Simulation summary

LaNiIn [#157] by r2SCAN+rVV10 => density of states within about 0.4 eV of the Fermi level 0.685 states/eV per atom
LaIrCoSi2 [#119], neutral Si_Co, cell size N_atoms = 25 by r2SCAN+rVV10 => density of states within about 0.4 eV of the Fermi level 0.476 states/eV per atom
Nb2Se3, Ta_Nb (site 1 of 2) in a sheet, 1-in-14 replacement by r²SCAN => density of states within about 0.4 eV of the Fermi level 0.381 states/eV per atom
YAu4Sn [#123], neutral V_Y, cell size N_atoms = 24 by HSE => density of states within about 0.4 eV of the Fermi level 0.319 states/eV per atom
6H-BaRuO3, Au_Ru (site 2 of 2), 1-in-6 replacement by r²SCAN => density of states within about 0.4 eV of the Fermi level 0.645 states/eV per atom
Zr2NiAl8 [#123], neutral V_Al (site 3 of 3), cell size N_atoms = 44 by HSE => density of states within about 0.4 eV of the Fermi level 0.303 states/eV per atom
LaAg3Zn2 [#191] by DFT-LDA => density of states within about 0.4 eV of the Fermi level 0.545 states/eV per atom
Y2O2Cl5 [#65] by HSE => density of states within about 0.4 eV of the Fermi level 0.922 states/eV per atom